First-principles data

compound; space group; case; functional; smallest-magnitude principal value of the ¹⁴N hyperfine tensor [MHz]; ¹⁴N A-tensor eigenvalue of intermediate magnitude [MHz]; largest-magnitude principal component of the nitrogen-14 hyperfine interaction [MHz]; core polarisation term of the ¹⁴N isotropic HFCC [MHz]
wurtzite AlN; P63mc; Li on Al's site next to Sc on Al's site, charge 0, spin 1, about Cs symmetry, nucleus: N with 2 Al at 1.83 Å, 1 Li at 1.96 Å and 1 Sc at 2.02 Å, 3.17 Å from the atom with the most spin; DFT-HSE06; 1.61; 2.81; 13.8; -4.39
h-BN; -; nitrogen-on-boron antisite neighboring a hydrogen interstitial, at the measured lattice, charge 0, spin 1/2, about Cs symmetry, nucleus: N with 1 N at 1.40 Å and 2 B at 1.44 to 1.48 Å, 1.4 Å from the atom with the most spin, mean of 2 alike; DFT-HSE06; -4.85; -5.71; 5.86; -2.74